Crystal, Symmetry, System, Functional, Remark, Result
YMoN2, Pnma, "temperature: 300, mass of: Mo, mass: 183.8", "Boltzmann equation in r²SCAN, with Mo's mass set to 183.8", "without scattering by electrons; metallic, and in good metals electrons carry most of the heat; the lattice part leaves out scattering by electrons, so may be too high", "mean lattice thermal conductivity at 300 K by the Boltzmann equation in r2SCAN, with one element's mass changed 19.66 W/(m K); lattice thermal conductivity in its best direction at 300 K by the Boltzmann equation in r2SCAN, with one element's mass changed 29.11 W/(m K); lattice thermal conductivity in its worst direction at 300 K by the Boltzmann equation in r2SCAN, with one element's mass changed 13.87 W/(m K); ratio of the best direction's lattice thermal conductivity to the worst's at 300 K by the Boltzmann equation in r2SCAN, with one element's mass changed 2.10; mean lattice thermal conductivity with one isotope of each element at 300 K by the Boltzmann equation in r2SCAN, with one element's mass changed 22.28 W/(m K); lattice thermal conductivity along a at 300 K by the Boltzmann equation in r2SCAN, with one element's mass changed 15.99 W/(m K)"
ordered ZnTe0.8Se0.2, R3m, "temperature: 300, mass of: Se, mass: 32.1", "Boltzmann equation in r²SCAN, with Se's mass set to 32.1", -, "mean lattice thermal conductivity at 300 K by the Boltzmann equation in r2SCAN, with one element's mass changed 10.76 W/(m K); lattice thermal conductivity in its best direction at 300 K by the Boltzmann equation in r2SCAN, with one element's mass changed 11.57 W/(m K); lattice thermal conductivity in its worst direction at 300 K by the Boltzmann equation in r2SCAN, with one element's mass changed 9.14 W/(m K); ratio of the best direction's lattice thermal conductivity to the worst's at 300 K by the Boltzmann equation in r2SCAN, with one element's mass changed 1.27; mean lattice thermal conductivity with one isotope of each element at 300 K by the Boltzmann equation in r2SCAN, with one element's mass changed 11.07 W/(m K); mean width of the phonons, as a share of their frequency, at 300 K by the Boltzmann equation in r2SCAN, with one element's mass changed 1.50 %"
CuCd2AlTe4, I-42m, "temperature: 300, grain: 50, mass of: Cd, mass: 200.6", "Boltzmann equation in r²SCAN+rVV10, with Cd's mass set to 200.6", -, "mean lattice thermal conductivity at 300 K by the Boltzmann equation in r2SCAN, with one element's mass changed 3.65 W/(m K); lattice thermal conductivity in its best direction at 300 K by the Boltzmann equation in r2SCAN, with one element's mass changed 3.99 W/(m K); lattice thermal conductivity in its worst direction at 300 K by the Boltzmann equation in r2SCAN, with one element's mass changed 2.97 W/(m K); ratio of the best direction's lattice thermal conductivity to the worst's at 300 K by the Boltzmann equation in r2SCAN, with one element's mass changed 1.34; mean lattice thermal conductivity with one isotope of each element at 300 K by the Boltzmann equation in r2SCAN, with one element's mass changed 3.70 W/(m K); mean width of the phonons, as a share of their frequency, at 300 K by the Boltzmann equation in r2SCAN, with one element's mass changed 2.11 %"
CaSc2O4, Cmcm, "temperature: 300, mass of: Sc, mass: 175.0", "Boltzmann equation in r²SCAN, with Sc's mass set to 175", -, "mean lattice thermal conductivity at 300 K by the Boltzmann equation in r2SCAN, with one element's mass changed 8.82 W/(m K); lattice thermal conductivity in its best direction at 300 K by the Boltzmann equation in r2SCAN, with one element's mass changed 12.43 W/(m K); lattice thermal conductivity in its worst direction at 300 K by the Boltzmann equation in r2SCAN, with one element's mass changed 6.61 W/(m K); ratio of the best direction's lattice thermal conductivity to the worst's at 300 K by the Boltzmann equation in r2SCAN, with one element's mass changed 1.88; mean lattice thermal conductivity with one isotope of each element at 300 K by the Boltzmann equation in r2SCAN, with one element's mass changed 8.85 W/(m K); mean width of the phonons, as a share of their frequency, at 300 K by the Boltzmann equation in r2SCAN, with one element's mass changed 1.89 %"
Er4O4S3, Amm2, "temperature: 300, mass of: O, mass: 32.0", "Boltzmann equation in r²SCAN, with O's mass set to 32", -, "mean lattice thermal conductivity at 300 K by the Boltzmann equation in r2SCAN, with one element's mass changed 6.26 W/(m K); lattice thermal conductivity in its best direction at 300 K by the Boltzmann equation in r2SCAN, with one element's mass changed 8.51 W/(m K); lattice thermal conductivity in its worst direction at 300 K by the Boltzmann equation in r2SCAN, with one element's mass changed 3.25 W/(m K); ratio of the best direction's lattice thermal conductivity to the worst's at 300 K by the Boltzmann equation in r2SCAN, with one element's mass changed 2.62; mean lattice thermal conductivity with one isotope of each element at 300 K by the Boltzmann equation in r2SCAN, with one element's mass changed 6.29 W/(m K); mean width of the phonons, as a share of their frequency, at 300 K by the Boltzmann equation in r2SCAN, with one element's mass changed 1.55 %"
Ac6NpO12, R-3, "temperature: 300, grain: 50, mass of: Ac, mass: 164.9", "Boltzmann equation in r²SCAN, with Ac's mass set to 164.9", without scattering by spins, "mean lattice thermal conductivity at 300 K by the Boltzmann equation in r2SCAN, with one element's mass changed 4.48 W/(m K); lattice thermal conductivity in its best direction at 300 K by the Boltzmann equation in r2SCAN, with one element's mass changed 4.95 W/(m K); lattice thermal conductivity in its worst direction at 300 K by the Boltzmann equation in r2SCAN, with one element's mass changed 4.25 W/(m K); ratio of the best direction's lattice thermal conductivity to the worst's at 300 K by the Boltzmann equation in r2SCAN, with one element's mass changed 1.16; mean lattice thermal conductivity with one isotope of each element at 300 K by the Boltzmann equation in r2SCAN, with one element's mass changed 4.48 W/(m K); lattice thermal conductivity along a at 300 K by the Boltzmann equation in r2SCAN, with one element's mass changed 4.25 W/(m K)"
chalcopyrite CuAlS2, -, "temperature: 300, mass of: Cu, mass: 107.9", "Boltzmann equation in r²SCAN, with Cu's mass set to 107.9", -, "mean lattice thermal conductivity at 300 K by the Boltzmann equation in r2SCAN, with one element's mass changed 5.74 W/(m K); lattice thermal conductivity in its best direction at 300 K by the Boltzmann equation in r2SCAN, with one element's mass changed 6.01 W/(m K); lattice thermal conductivity in its worst direction at 300 K by the Boltzmann equation in r2SCAN, with one element's mass changed 5.60 W/(m K); ratio of the best direction's lattice thermal conductivity to the worst's at 300 K by the Boltzmann equation in r2SCAN, with one element's mass changed 1.07; mean lattice thermal conductivity with one isotope of each element at 300 K by the Boltzmann equation in r2SCAN, with one element's mass changed 5.77 W/(m K); mean width of the phonons, as a share of their frequency, at 300 K by the Boltzmann equation in r2SCAN, with one element's mass changed 2.48 %"
Zn4Se3S, R3m, "temperature: 300, mass of: Se, mass: 127.6", "Boltzmann equation in r²SCAN, with Se's mass set to 127.6", -, "mean lattice thermal conductivity at 300 K by the Boltzmann equation in r2SCAN, with one element's mass changed 14.34 W/(m K); lattice thermal conductivity in its best direction at 300 K by the Boltzmann equation in r2SCAN, with one element's mass changed 15.37 W/(m K); lattice thermal conductivity in its worst direction at 300 K by the Boltzmann equation in r2SCAN, with one element's mass changed 12.29 W/(m K); ratio of the best direction's lattice thermal conductivity to the worst's at 300 K by the Boltzmann equation in r2SCAN, with one element's mass changed 1.25; mean lattice thermal conductivity with one isotope of each element at 300 K by the Boltzmann equation in r2SCAN, with one element's mass changed 14.97 W/(m K); mean width of the phonons, as a share of their frequency, at 300 K by the Boltzmann equation in r2SCAN, with one element's mass changed 1.20 %"
Mg2ZnO3, P-3m1, "temperature: 300, grain: 20, mass of: Zn, mass: 112.4", "Boltzmann equation in r²SCAN, with Zn's mass set to 112.4", -, "mean lattice thermal conductivity at 300 K by the Boltzmann equation in r2SCAN, with one element's mass changed 10.67 W/(m K); lattice thermal conductivity in its best direction at 300 K by the Boltzmann equation in r2SCAN, with one element's mass changed 12.36 W/(m K); lattice thermal conductivity in its worst direction at 300 K by the Boltzmann equation in r2SCAN, with one element's mass changed 7.27 W/(m K); ratio of the best direction's lattice thermal conductivity to the worst's at 300 K by the Boltzmann equation in r2SCAN, with one element's mass changed 1.70; mean lattice thermal conductivity with one isotope of each element at 300 K by the Boltzmann equation in r2SCAN, with one element's mass changed 11.14 W/(m K); mean width of the phonons, as a share of their frequency, at 300 K by the Boltzmann equation in r2SCAN, with one element's mass changed 1.87 %"
Sr2LuBiO6, P21/c, "temperature: 300, mass of: Sr, mass: 138.9", "Boltzmann equation in r²SCAN, with Sr's mass set to 138.9", -, "mean lattice thermal conductivity at 300 K by the Boltzmann equation in r2SCAN, with one element's mass changed 3.79 W/(m K); lattice thermal conductivity in its best direction at 300 K by the Boltzmann equation in r2SCAN, with one element's mass changed 3.95 W/(m K); lattice thermal conductivity in its worst direction at 300 K by the Boltzmann equation in r2SCAN, with one element's mass changed 3.66 W/(m K); ratio of the best direction's lattice thermal conductivity to the worst's at 300 K by the Boltzmann equation in r2SCAN, with one element's mass changed 1.08; mean lattice thermal conductivity with one isotope of each element at 300 K by the Boltzmann equation in r2SCAN, with one element's mass changed 3.80 W/(m K); mean width of the phonons, as a share of their frequency, at 300 K by the Boltzmann equation in r2SCAN, with one element's mass changed 3.11 %"
MgHg2Se3, Imm2, "temperature: 300, mass of: Mg, mass: 200.6", "Boltzmann equation in r²SCAN+rVV10, with Mg's mass set to 200.6", -, "mean lattice thermal conductivity at 300 K by the Boltzmann equation in r2SCAN, with one element's mass changed 0.63 W/(m K); lattice thermal conductivity in its best direction at 300 K by the Boltzmann equation in r2SCAN, with one element's mass changed 0.71 W/(m K); lattice thermal conductivity in its worst direction at 300 K by the Boltzmann equation in r2SCAN, with one element's mass changed 0.54 W/(m K); ratio of the best direction's lattice thermal conductivity to the worst's at 300 K by the Boltzmann equation in r2SCAN, with one element's mass changed 1.33; mean lattice thermal conductivity with one isotope of each element at 300 K by the Boltzmann equation in r2SCAN, with one element's mass changed 0.63 W/(m K); mean width of the phonons, as a share of their frequency, at 300 K by the Boltzmann equation in r2SCAN, with one element's mass changed 7.54 %"
CuBe2GaSe4, I-42m, "temperature: 300, mass of: Be, mass: 65.4", "Boltzmann equation in r²SCAN, with Be's mass set to 65.4", -, "mean lattice thermal conductivity at 300 K by the Boltzmann equation in r2SCAN, with one element's mass changed 13.09 W/(m K); lattice thermal conductivity in its best direction at 300 K by the Boltzmann equation in r2SCAN, with one element's mass changed 13.42 W/(m K); lattice thermal conductivity in its worst direction at 300 K by the Boltzmann equation in r2SCAN, with one element's mass changed 12.44 W/(m K); ratio of the best direction's lattice thermal conductivity to the worst's at 300 K by the Boltzmann equation in r2SCAN, with one element's mass changed 1.08; mean lattice thermal conductivity with one isotope of each element at 300 K by the Boltzmann equation in r2SCAN, with one element's mass changed 13.34 W/(m K); mean width of the phonons, as a share of their frequency, at 300 K by the Boltzmann equation in r2SCAN, with one element's mass changed 0.83 %"
α-GeS, -, "temperature: 300, mass of: S, mass: 79.0", "Boltzmann equation in r²SCAN+D4, with S's mass set to 79", -, "mean lattice thermal conductivity at 300 K by the Boltzmann equation in r2SCAN, with one element's mass changed 5.21 W/(m K); lattice thermal conductivity in its best direction at 300 K by the Boltzmann equation in r2SCAN, with one element's mass changed 10.12 W/(m K); lattice thermal conductivity in its worst direction at 300 K by the Boltzmann equation in r2SCAN, with one element's mass changed 1.51 W/(m K); ratio of the best direction's lattice thermal conductivity to the worst's at 300 K by the Boltzmann equation in r2SCAN, with one element's mass changed 6.70; mean lattice thermal conductivity with one isotope of each element at 300 K by the Boltzmann equation in r2SCAN, with one element's mass changed 5.35 W/(m K); mean width of the phonons, as a share of their frequency, at 300 K by the Boltzmann equation in r2SCAN, with one element's mass changed 1.10 %"
SrGeTeO6, P312, "temperature: 300, mass of: Sr, mass: 207.2", "Boltzmann equation in r²SCAN, with Sr's mass set to 207.2", -, "mean lattice thermal conductivity at 300 K by the Boltzmann equation in r2SCAN, with one element's mass changed 8.64 W/(m K); lattice thermal conductivity in its best direction at 300 K by the Boltzmann equation in r2SCAN, with one element's mass changed 10.44 W/(m K); lattice thermal conductivity in its worst direction at 300 K by the Boltzmann equation in r2SCAN, with one element's mass changed 5.05 W/(m K); ratio of the best direction's lattice thermal conductivity to the worst's at 300 K by the Boltzmann equation in r2SCAN, with one element's mass changed 2.07; mean lattice thermal conductivity with one isotope of each element at 300 K by the Boltzmann equation in r2SCAN, with one element's mass changed 8.81 W/(m K); mean width of the phonons, as a share of their frequency, at 300 K by the Boltzmann equation in r2SCAN, with one element's mass changed 0.99 %"
HgRuO4, P2/c, "temperature: 300, mass of: Hg, mass: 65.4", "Boltzmann equation in r²SCAN+rVV10, with Hg's mass set to 65.4", without scattering by electrons or spins, "mean lattice thermal conductivity at 300 K by the Boltzmann equation in r2SCAN, with one element's mass changed 4.52 W/(m K); lattice thermal conductivity in its best direction at 300 K by the Boltzmann equation in r2SCAN, with one element's mass changed 8.54 W/(m K); lattice thermal conductivity in its worst direction at 300 K by the Boltzmann equation in r2SCAN, with one element's mass changed 1.82 W/(m K); ratio of the best direction's lattice thermal conductivity to the worst's at 300 K by the Boltzmann equation in r2SCAN, with one element's mass changed 4.68; mean lattice thermal conductivity with one isotope of each element at 300 K by the Boltzmann equation in r2SCAN, with one element's mass changed 4.54 W/(m K); lattice thermal conductivity along a at 300 K by the Boltzmann equation in r2SCAN, with one element's mass changed 3.96 W/(m K)"
BaBe2N2, I4/mcm, "temperature: 300, mass of: Ba, mass: 12.0", "Boltzmann equation in r²SCAN, with Ba's mass set to 12", -, "mean lattice thermal conductivity at 300 K by the Boltzmann equation in r2SCAN, with one element's mass changed 16.96 W/(m K); lattice thermal conductivity in its best direction at 300 K by the Boltzmann equation in r2SCAN, with one element's mass changed 21.71 W/(m K); lattice thermal conductivity in its worst direction at 300 K by the Boltzmann equation in r2SCAN, with one element's mass changed 7.48 W/(m K); ratio of the best direction's lattice thermal conductivity to the worst's at 300 K by the Boltzmann equation in r2SCAN, with one element's mass changed 2.90; mean lattice thermal conductivity with one isotope of each element at 300 K by the Boltzmann equation in r2SCAN, with one element's mass changed 16.99 W/(m K); mean width of the phonons, as a share of their frequency, at 300 K by the Boltzmann equation in r2SCAN, with one element's mass changed 1.54 %"